Calculated properties

* SnGe (tin germanide) (space group R-3m, No. 166): LDA (remark: doubtful: it includes the strain energy of another functional's geometry) formation energy 0.0 eV per atom
* Nd3InN (neodymium indium nitride) (space group Pm-3m, No. 221): PBEsol formation energy -0.9 eV per atom
* YTeF (space group P4/nmm, No. 129): PBE formation energy -2.5 eV per atom
* Sc2TiSiO7 (space group Cm, No. 8): PBEsol formation energy -3.3 eV per atom
* In3AlP4 (space group Amm2): r²SCAN formation energy -0.5 eV per atom
* SnSb2Te4 (space group R-3m, No. 166), two-dimensional structure, 1L: PET-OMAD-S (machine-learned potential) (remark: doubtful: it includes the strain energy of another functional's geometry) formation energy -0.1 eV per atom
* Al4GeO8 (space group C2/m, No. 12): PBE formation energy -2.7 eV per atom
* Al3Ga3P2As3Sb (space group Cm, No. 8): PET-MAD-S 1.6 (machine-learned potential) formation energy -0.5 eV per atom
* Tl9Sb2AsS9 (space group P3m1, No. 156): PBE formation energy -0.3 eV per atom
* TiMoN (titanium molybdenum nitride) (space group P3m1, No. 156): PET-OMat-S (machine-learned potential) formation energy -0.9 eV per atom
* MgZn4CdO6 (magnesium zinc cadmium oxide) (space group P3m1, No. 156): AM05 (remark: doubtful: it includes the strain energy of another functional's geometry) formation energy -1.6 eV per atom
* SnGeTe2 (space group R3m, No. 160): r²SCAN (remark: doubtful: it includes the strain energy of another functional's geometry) formation energy -0.1 eV per atom
* In4Ga2P3Sb3 (space group C2, No. 5): LDA formation energy -0.2 eV per atom
* ScGeBiTe4 (space group R3m, No. 160): MACE-MPA-0 (machine-learned potential) (remark: doubtful: it includes the strain energy of another functional's geometry) formation energy -0.5 eV per atom
* CdSiO3 (space group Cm): MACE-MPA-0 (machine-learned potential) formation energy -2.0 eV per atom [observed: CdSiO3 (phase not stated): formation enthalpy -271.06 kcal/mol (298 K)]
* La4Hf3TiO14 (space group R-3m): PBEsol formation energy -3.6 eV per atom
* InGaAlBN4 (space group Pm, No. 6): SevenNet-l3i5 (machine-learned potential) formation energy -0.5 eV per atom
* InGaSeTe (space group Cm), sheet, 1 layer: r²SCAN (remark: doubtful: it includes the strain energy of another functional's geometry) formation energy -0.5 eV per atom
* Ge2P2Te (space group P-3m1, No. 164): rSCAN (remark: doubtful: it includes the strain energy of another functional's geometry) formation energy 0.1 eV per atom
* HfTiSi4 (hafnium titanium silicide) (space group Amm2, No. 38): PBE (remark: doubtful: it includes the strain energy of another functional's geometry) formation energy -0.6 eV per atom
* Ge3C (space group P3m1, No. 156): PET-OMAD-S (machine-learned potential) formation energy 0.5 eV per atom
* NaGaSiGeO6 (space group C2, No. 5): revPBE+D3(BJ) (remark: doubtful: it includes the strain energy of another functional's geometry) formation energy -2.0 eV per atom
* In5N4As (space group Imm2, No. 44): AM05 (remark: doubtful: it includes the strain energy of another functional's geometry) formation energy 0.0 eV per atom
* HfZrW2O8 (hafnium zirconium tungsten oxide) (space group C222, No. 21): r²SCAN (remark: doubtful: it includes the strain energy of another functional's geometry) formation energy -2.7 eV per atom